{"compound": "bare Rh(111)", "system": "surface Rh atom (bonded to 9 Rh, and to Cl of the adsorbate; 0.1 Å above the adsorbate-free surface's top heavy atom; one of 3 alike) beside intact adsorbed BCl3, coverage 1.01 per nm²", "method": "RPBE ΔSCF on r2SCAN+rVV10 geometries", "remark": "its lab check passed, but had no case like this; at best metastable, as a reacted form is lower", "Rh 3d5/2 XPS peak position on a Fermi-referenced binding-energy scale calibrated with one measured line [eV]": 306.85, "Rh 3d5/2 core-level shift with respect to the substrate line [eV]": -0.37}
{"compound": "gaseous tris(acetylacetonato)rhodium (Rh(acac)3)", "system": "Rh atom (bonded to 6 O), isolated molecule", "method": "PBEsol ΔSCF on r2SCAN+rVV10 geometries", "remark": "its lab check passed, but lacked some of these elements; its calibration, in a metal, may not carry over; less sure for a transition metal in a compound", "rhodium 3d5/2 ionisation energy referred to the vacuum level and calibrated against one measured line [eV]": 314.62}